Computed values

At the r²SCAN+rVV10 level, a P4mm PbZr0.5Ti0.5O3(001) slab between two LaO-terminated LaNiO3(001) electrodes held at the same potential (17 cation planes thick, ending in (Zr,Ti)O2, ordered alloy, cubic perovskite LaNiO3 strained to fit the film, abrupt single-domain model, at the interface that the polarization points toward) (remark: not checked against measurements; the electrode is strained by up to 5.1%) shows a density of atomic contacts across the interface between film-side Ti and electrode-side O of 3.1 per nm², a minimum distance between Ti in the film and O in the electrode of 1.78 angstrom, an average length of interfacial contacts between Ti atoms of the film and O atoms of the electrode of 1.78 angstrom, a density of atomic contacts across the interface between film-side Zr and electrode-side O of 3.1 per nm², a minimum distance between Zr in the film and O in the electrode of 1.97 angstrom and an average length of interfacial contacts between Zr atoms of the film and O atoms of the electrode of 1.97 angstrom.